Task: estimate the r2SCAN + T-matrix and Boltzmann transport result for a Zn_C center in 4H-SiC (space group P63mc) (4H structure, defect on C_h with net charge +1 and 3 unpaired electrons, carrier scattering not included, 1e20 defects per cm³) (remark: this method missed its lab check on dopants that give free carriers; leaves out scattering by the defect's spin or reorientation).
Answer: mean phonon-defect scattering rate from the mass change alone (2 THz) 0.29 ns⁻¹, mean phonon-defect scattering rate from the mass change alone (3 THz) 1.8 ns⁻¹, mean phonon-defect scattering rate from the mass change alone (4 THz) 7.8 ns⁻¹, mean phonon-defect scattering rate from the mass change alone (6 THz) 120 ns⁻¹, mean phonon-defect scattering rate from the mass change alone (8 THz) 120 ns⁻¹ and mean phonon-defect scattering rate from the mass change alone (12 THz) 57 ns⁻¹